Computed values

SrBi2O4 [#12], under 2 GPa pressure | r2SCAN+rVV10 | calculated direct band gap 3.016 eV
Ti3Cr5 [#229] | PET-OMat-S (machine-learned potential) | modulus of rigidity (Hill average) 32.68 GPa | Hill-averaged Young's modulus 88.70 GPa | C11 183.0 GPa | C12 63.60 GPa | C44 21.32 GPa | ν_VRH 0.357
Ag2ScAlS2Te2 [#5], keeping the Ag2AlGaS2Te2 lattice | GW (G₀W₀@HSE06) | calculated electronic band gap 2.3 eV
LaPb2TaO6 [#87], under 6 GPa pressure | hybrid DFT (HSE06) | calculated electronic band gap 2.5 eV
Ti3Ru4Sb [R-3m] | BEEF-vdW | density of states within about 0.2 eV of the Fermi energy 0.811 states/eV per atom
TeI4 [#141], under uniaxial strain of +2.25% in the [001] direction, other dimensions fixed | DFT (LDA) | CBM effective mass 1.22 m_e
Hf3ZrO8 [#115], keeping the Hf3TiO8 lattice | DFT (r2SCAN) | calculated direct band gap 5.047 eV
NiAg5In4 [#12] | TM | formation energy from the elements 0.1 eV per atom
IrSbTe [#198], +1% (111) biaxial strain | r2SCANh | calculated electronic band gap 1.4 eV
V2WMn2 [R-3m] | DFT (r2SCAN) (remark: doubtful: a missing or small moment may come from starting with too little spin, or none) | theoretical density 10.45 g/cm3 | average nearest-neighbor distance 2.521 Å | lattice parameter a 4.150 Å | c-axis length 12.64 Å | average distance from the Mn site to its 8 nearest neighbors 2.539 Å
Ti2Cr2CN3 [#35], under uniaxial strain of +1.5% in the [001] direction, other dimensions fixed | hybrid DFT (HSE06) | calculated electronic band gap 0.0 eV
ScIrAl [#189] | DFT (r2SCAN) | wavenumber of the lowest-lying optical phonon at the Brillouin zone centre (negative if imaginary) 80.90 cm^-1